Calculated properties

hybrid DFT (HSE06) predicts that Zn<sub>4</sub>SrBaO<sub>6</sub> (C2/m) has a calculated energy gap of 2.9 eV. DFT (PBEsol) predicts that Sn<sub>2</sub>Ti<sub>3</sub>Zr<sub>3</sub>Ge (P-62m) has a volume of 19 Å³ per atom.